potassium magnesium vanadate in Cmcm, no. 63
functional: PET-OMAD-S (machine-learned potential)
remark: without LO-TO splitting
highest phonon wavenumber at q = 0 (without LO–TO splitting): 913 1/cm